r2SCAN+rVV10 with HSE06 band edges predicts that Fm-3m PbSe(100) on P42/mnm TiO2(100) has a band offset VBM(PbSe) − VBM(TiO2) of 3.08 eV and a band offset CBM(PbSe) − CBM(TiO2) of 0.0153 eV.
r2SCAN+rVV10 predicts that silver (111) on top of K2Pt (111) (remark: this method failed a lab check: work of separation) has an ideal work of separation of 1.01 J m⁻².
r2SCAN+rVV10 predicts that praseodymium oxytelluride (101) on top of AgScSe2 (10-10), coincidence cell 3 has an ideal work of separation of 1.29 J m⁻², a d_min (film–substrate) of 1.98 angstrom and an interface dipole potential step ΔV of -2.59 eV.
r2SCAN+rVV10 with HSE06 band edges predicts that YGa2 (11-20) on a magnesium boron nitride (10-10) substrate (remark: this method failed a lab check: a barrier's change between two metals on one substrate) has an n-SBH of 0.723 eV and a p-SBH of 1.85 eV.
r2SCAN+rVV10 with HSE06 band edges predicts that a lithium sulfide (111)/germanium (111) junction has a band offset VBM(Li2S) − VBM(Ge) of -1.35 eV and a band offset CBM(Li2S) − CBM(Ge) of 2.31 eV.
HSE06 + spin-orbit coupling gives cadmium telluride/ZnxCd1−xTe (x = 0.4375), coherently strained to (110)-oriented CdTe a band offset CBM(Zn0.4375Cd0.5625Te) − CBM(CdTe) of 0.00922 eV, a band offset VBM(CdTe) − VBM(Zn0.4375Cd0.5625Te) of -0.0796 eV, a calculated Eg(CdTe) of 1.27 eV and a calculated Eg(Zn0.4375Cd0.5625Te) of 1.20 eV.
r2SCAN+rVV10 gives ML tin monoxide/zirconium silicon telluride a work per unit area to rigidly separate the interface of 0.397 J m⁻², a sheet-to-surface distance of 2.81 angstrom, a contact work function of 4.86 eV and a vacuum level change (sheet-covered minus bare surface) of -0.598 eV.
r2SCAN+rVV10 with HSE06 band edges gives P6/mmm YCu5(10-10) on F-43m ZnS(110) (remark: this method failed a lab check: a barrier's change between two metals on one substrate) an n-SBH of 1.02 eV and a p-SBH of 2.39 eV.
r2SCAN+rVV10 predicts that cobalt(II) fluoride (100) on top of lead iodide (0001) [4H polytype] has an ideal work of separation of 0.165 J m⁻², a d_min (film–substrate) of 3.20 angstrom and an interface dipole potential step ΔV of 0.298 eV.
DFT-r2SCAN gives Ti4Ta2C5 (C2/m) a volume of 11.4 Å^3/atom.
HSE06 + spin-orbit coupling predicts that In0.75Al0.25As/InAs0.6875P0.3125 on In0.75Al0.25As(001) has a band offset CBM(InAs0.6875P0.3125) − CBM(In0.75Al0.25As) of -0.193 eV, a band offset VBM(In0.75Al0.25As) − VBM(InAs0.6875P0.3125) of -0.0469 eV, a calculated Eg(In0.75Al0.25As) of 0.851 eV and a calculated Eg(InAs0.6875P0.3125) of 0.612 eV.
r2SCAN+rVV10 predicts that P6/mmm AlB2(0001) on 4H SiC(10-10) has a d_min (film–substrate) of 1.65 angstrom and an interface dipole potential step ΔV of 0.920 eV.
r2SCAN+rVV10 with HSE06 band edges gives a bilayer with bismuth oxychloride on top of In2Se3-down a band offset CBM(BiOCl) − CBM(In2Se3-down) of -0.686 eV.
r2SCAN+rVV10 with HSE06 band edges predicts that I4/mmm RbAgO(100) on P63/mmc WSe2(0001) has a band offset VBM(RbAgO) − VBM(WSe2) of 0.356 eV and a band offset CBM(RbAgO) − CBM(WSe2) of 1.82 eV.
r2SCAN+rVV10 predicts that titanium silicon carbide (0001) on top of magnesium heptaboride (001) has a d_min (film–substrate) of 2.02 angstrom and an interface dipole potential step ΔV of 0.723 eV.
r2SCAN+rVV10 predicts that germanium (100) on top of beryllium oxide (10-10) has an ideal work of separation of 0.695 J m⁻², a d_min (film–substrate) of 2.10 angstrom and an interface dipole potential step ΔV of 0.837 eV.